crystal  space group  system  expt.  theory  remark  result
Pt3CuAl2  P4/mmm  -  -  hybrid DFT (HSE06)  -  mean atomic volume 14 Å³ per atom
scandium oxysulfide  C2/c  -  -  hybrid DFT (HSE06)  -  calculated lowest direct bandgap 3.762 eV
BaMgZnAl  F-43m  at 1.5 GPa  -  PET-OMAD-S (machine-learned potential)  -  mean atomic volume 24 Å³ per atom
In4GaPSb4  R3m  -  -  DFT (PBEsol)  -  C33 91.33 GPa; C44 20.81 GPa; VRH Poisson's ratio 0.292; empirical-model Hv 3.456 GPa; isotropic aggregate V_P 3.754 km/s; S-wave velocity of the polycrystalline material 2.036 km/s
MgYAlPb2  P3m1  -  -  DFT (PBEsol)  without LO-TO splitting  highest optical phonon frequency at Γ 228 cm⁻¹
WPtCd  P4/nmm  (001) biaxial strain, ε = +3%  -  DFT (r2SCAN)  -  density of electronic states g(E) within roughly 0.2 eV on either side of the Fermi level 0.544 states/eV per atom; total energy per atom referenced to zero strain 32.07 meV per atom; direction-averaged in-plane stress σ_ip (positive for tension) 8.689 GPa
YCoSi  P4/nmm  -  -  mBEEF  -  mean atomic volume 17 Å³ per atom
Mo3SnS7Te  P3m1  under uniaxial strain of -0.5% in the [1-100] direction  -  HSE06+D3(BJ)  -  density of electronic states g(E) within roughly 0.4 eV on either side of the Fermi level 0.054 states/eV per atom; total energy per atom referenced to zero strain 0.297 meV per atom; uniaxial stress σ (positive in tension) -1.039 GPa
Sr2NaLaIr  P4/mmm  -  -  hybrid DFT (HSE06)  -  density of electronic states g(E) within roughly 0.2 eV on either side of the Fermi level 0.511 states/eV per atom; G_Hill 15.64 GPa; E_Hill 39.89 GPa; C11 47.34 GPa; C12 11.00 GPa; C13 18.10 GPa
Pd5Ag3  Cmmm  +1.6% uniaxial strain along [010], other dimensions held  -  AM05  -  density of electronic states g(E) within roughly 0.2 eV on either side of the Fermi level 0.834 states/eV per atom; total energy per atom referenced to zero strain 2.327 meV per atom; uniaxial stress σ (positive in tension) 3.129 GPa
TiAu2  I4/mmm  -  -  DFT-LDA  -  enthalpy of formation -0.5 eV/atom
AuBiOTe  Cmme  P = 3 GPa  -  vdW-DF3-opt1  -  density of electronic states g(E) within roughly 0.2 eV on either side of the Fermi level 0.019 states/eV per atom
Pb2Ge7Si3  P3m1  -  -  optB88-vdW  -  mean atomic volume 26 Å³ per atom
calcium iodide  P4_2/mnm  -  -  WC  -  mean atomic volume 41 Å³ per atom
1T-hafnium disulphide  -  P = 1 GPa  HfS2 (P-3m1) at ambient pressure: band gap = 1.96 eV (indirect)  HSE06+D3(BJ)  -  calculated band gap 1.4 eV
C54 TiSi2  Fddd  +2% biaxial strain in the (010) plane, other dimensions held  -  MS2  -  density of electronic states g(E) within roughly 0.2 eV on either side of the Fermi level 0.368 states/eV per atom